First-principles data

pristine GaN(112̄0), reaction B(C2H5)3(g) → B(C2H5)2* + C2H5* (dissociative adsorption; B(C2H5)2 goes to the N atom and C2H5 to the Ga atom) at two bonded surface atoms (bare Ga and bare N), 1.14 nm² surface cell by RPBE//r²SCAN+rVV10 (remark: r2SCAN+rVV10 missed its lab check on barriers) -> activation barrier (from the adsorbed state) 0.44 eV, transition-state energy (relative to the separated reactants) 0.63 eV, reverse barrier 1.17 eV, overall barrier (largest rise from any state to a later one) 0.63 eV
bare Si0.5Ge0.5(100), with buckled dimers (p(2×2)), etch step NF3(g) → F (on 1 Si) + NF2 (on 1 Ge) (NF3 breaking its N-F bond), 1.22 nm² cell by RPBE//r²SCAN+rVV10 (remark: not checked against measurements; one random arrangement of the alloy) -> activation barrier (from the adsorbed state) 0.02 eV, transition-state energy (relative to the separated reactants) 0.32 eV, reverse barrier 3.58 eV, overall barrier (largest rise from any state to a later one) 0.32 eV
otherwise clean InP(111)A-2×2, reaction Cl* + H* → HCl(g) (recombinative desorption) at two bonded surface atoms (In-Cl and P-H), surface cell area 1.80 nm² by ωB97M-V//r²SCAN+rVV10 (remark: r2SCAN+rVV10 missed its lab check on barriers) -> activation barrier 1.46 eV, reverse barrier (from the adsorbed products) 0.33 eV, overall barrier (largest rise from any state to a later one, desorption included) 1.47 eV
Si(100)-(2×1), with one NH2 and one H on each dimer, and every NH2 on the same side of the row, reaction N-H* + SiH3(NiPr2) → N-SiH3* + HNiPr2 (first ligand exchange), 1.18 nm² cell by rev-vdW-DF2//r²SCAN+rVV10 (remark: r2SCAN+rVV10 missed its lab check on barriers) -> activation barrier (from the adsorbed state) 0.74 eV, transition-state energy (relative to the separated reactants) 0.30 eV, reverse barrier (from the adsorbed products) 1.16 eV, overall barrier (largest rise from any state to a later one, desorption included) 0.74 eV